Simulation summary

The reaction AsH3(g) → AsH2* + H* (dissociative adsorption) at the two atoms of one dimer (bare Ge and bare Ge) on otherwise hydrogen-terminated Si(001) 2x1 surface (2.36 nm² surface cell) was studied in transition-state theory on HSE06-D3(BJ)//r2SCAN+rVV10 (remark: r2SCAN+rVV10 missed its lab check on barriers), where its log10 of the rate in s⁻¹ per unoccupied site for gas-phase reactant at 1 Torr crossing the barrier at 400 °C equals 3.9, its log10 of the rate in s⁻¹ per unoccupied site for gas-phase reactant at 1 Torr crossing the barrier at 600 °C equals 3.6, its log10 of the rate in s⁻¹ per unoccupied site for gas-phase reactant at 1 Torr crossing the barrier at 800 °C equals 3.5, its log10 of the rate in s⁻¹ per unoccupied site for gas-phase reactant at 1 Torr crossing the barrier at 1000 °C equals 3.4, its log₁₀ of the first-order rate constant for reaction from the adsorbed state, in s⁻¹, at 400 °C equals 7.6 and its log₁₀ of the first-order rate constant for reaction from the adsorbed state, in s⁻¹, at 600 °C equals 8.7.
Within transition-state theory on HSE06-D3(BJ)//r2SCAN+rVV10 with a ωB97M-V cluster correction, the reaction SiHCl3(g) → SiHCl2* + Cl* (dissociative adsorption) at the two atoms of one dimer (bare Ge and bare Ge) on otherwise H-covered Ge(001)-2×1 (2.56 nm² cell) (remark: r2SCAN+rVV10 missed its lab check on barriers) is found to have a log10 of the rate in s⁻¹ per unoccupied site for gas-phase reactant at 1 Torr crossing the barrier at 300 °C of 0.6, a log10 of the rate in s⁻¹ per unoccupied site for gas-phase reactant at 1 Torr crossing the barrier at 400 °C of 0.7, a log10 of the rate in s⁻¹ per unoccupied site for gas-phase reactant at 1 Torr crossing the barrier at 500 °C of 0.8, a log₁₀ of the first-order rate constant for reaction from the adsorbed state, in s⁻¹, at 300 °C of 7.6, a log₁₀ of the first-order rate constant for reaction from the adsorbed state, in s⁻¹, at 400 °C of 8.2 and a log₁₀ of the first-order rate constant for reaction from the adsorbed state, in s⁻¹, at 500 °C of 8.6.
Within transition-state theory on HSE06-D3(BJ)//r2SCAN+rVV10 with a ωB97M-V cluster correction, the reaction N-H* + SiI4 → N-SiI3* + HI (first ligand exchange) on β-Si3N4(0001) with 6.0 NH2 and 6.0 NH per nm² (1.50 nm² cell) (remark: r2SCAN+rVV10 missed its lab check on barriers; a lower path may exist) is found to have a log10 of the rate in s⁻¹ per unoccupied site for gas-phase reactant at 1 Torr crossing the barrier at 100 °C of -5.7, a log10 of the rate in s⁻¹ per unoccupied site for gas-phase reactant at 1 Torr crossing the barrier at 200 °C of -4.7, a log10 of the rate in s⁻¹ per unoccupied site for gas-phase reactant at 1 Torr crossing the barrier at 300 °C of -4.0, a log10 of the rate in s⁻¹ per unoccupied site for gas-phase reactant at 1 Torr crossing the barrier at 400 °C of -3.5, a log₁₀ of the first-order rate constant for reaction from the adsorbed state, in s⁻¹, at 100 °C of -1.2 and a log₁₀ of the first-order rate constant for reaction from the adsorbed state, in s⁻¹, at 200 °C of 1.5.
The etch step (*Si)2SiF2 + HCl(g) → (*Si)SiClF2 + *SiH (HCl breaking the Si-Si back bond; once the site has reacted with 1 HF) on Si(111):H with one H per top Si (1.15 nm² surface cell) was studied in transition-state theory on ωB97M-V//r2SCAN+rVV10 with a CCSD(T) cluster correction (remark: r2SCAN+rVV10 missed its lab check on barriers), where its base-10 logarithm of the forward rate per unoccupied site in s⁻¹, from the gas at 1 Torr, 25 °C equals -24.1, its base-10 logarithm of the forward rate per unoccupied site in s⁻¹, from the gas at 1 Torr, 250 °C equals -12.6, its base-10 logarithm of the forward rate per unoccupied site in s⁻¹, from the gas at 1 Torr, 600 °C equals -6.4, its log10 of the first-order rate constant in s⁻¹ for reaction of the adsorbed reactant at 25 °C equals -17.6 and its log10 of the first-order rate constant in s⁻¹ for reaction of the adsorbed reactant at 250 °C equals -5.1.